DFT (PBEsol) run on (101)-oriented alpha-cristobalite SiO2 with 4.9 Q3 Si-OH surface sites per nm², band of the bend of OH bonded to Hf and Si (mixed with the Si-O stretch of OH bonded to Si; bend of OH bonded to Si; 2 modes per cell) at the reacting site before the step Hf-O-H* + SiH3(NiPr2) → Hf-O-SiH3* + HNiPr2 (earlier: HfCl4 binds at O-H and loses Cl as HCl, then H2O replaces the grafted group's Cl with OH, releasing HCl (three times)), simulation cell of 1.6 nm² (remark: not checked against measurements; rough, from few k-points) finished: I_IR per cell (in-plane, x + y) = 430 km/mol
r2SCAN+rVV10 run on amorphous InGaZnO4 with a surface OH density of 6.9 nm⁻², band of the Ga-O stretch of OH bonded to Ga (2 modes per cell) at the reacting site after the step O-GaMe2* + H2O → O-GaMe(OH)* + CH4 (earlier: GaMe3 binds at O-H and loses Me as CH4), simulation cell of 1.2 nm² (remark: not checked against measurements; one small patch, and a learned potential made the glass; the product may have lower forms) finished: infrared intensity I_⊥ (per cell, field perpendicular to the surface plane) = 14 km/mol
r2SCAN+rVV10 run on bare Ru(0001), band of the rock of CH3 bonded to C (4 modes per cell) at the reacting site after the step ZnEt* → Zn* + Et* (earlier: ZnEt2 dissociates at its bond to Et), 1.0 nm² cell (remark: not checked against measurements; the product may have lower forms) finished: infrared intensity I_⊥ (per cell, field perpendicular to the surface plane) = 0.5 km/mol
DFT (PBEsol) run on (2×1)-reconstructed Si(100) surface with each dimer capped by one NH2 and one H and all NH2 on the same side of the row, band of the bend of SiH bonded to three Si (4 modes per cell) at the reacting site after the step N-H* + MoO2Cl2 → N-MoO2Cl* + HCl, simulation cell of 1.2 nm² (remark: not checked against measurements; the product may have lower forms) finished: infrared intensity I_⊥ (per cell, field perpendicular to the surface plane) = 1.8 km/mol